compound	space group	system	functional	remark	result
Mn3N2	I4/mmm	+3% uniaxial strain along [001]	DFT-PBEsol	not the ground state	mean transverse strain -0.849 %
orthorhombic BaRu2Ga5	Immm, orthorhombic	-	DFT-HSE06	-	density of states within about 0.2 eV of the Fermi level 0.356 states/eV per atom
tetragonal ScBiTe	P4/nmm, tetragonal	-	DFT (LDA)	-	bulk modulus 70 GPa
orthorhombic OsSbP	Pmn21, orthorhombic	-	DFT-PBEsol	-	volume 17.8 Å³/atom
tetragonal TiNbAs	P4/nmm, tetragonal	-	DFT-r2SCAN	-	volume 16.5 Å³/atom
tetragonal Mg2CdZn2Se5	I-4m2, tetragonal	-	WC	-	elastic Debye temperature 222.2 K
KBeP	P63/mmc	-	DFT-r2SCAN	-	density 2.106 g/cm³; mean distance to the nearest neighbour 2.559 Å; lattice constant a 3.739 Å; lattice constant c 10.30 Å; mean distance from the K site to its 12 nearest neighbours 3.361 Å
rhombohedral CaLa2PbO6	R-3, rhombohedral	-	DFT-r2SCAN	-	volume 15.5 Å³/atom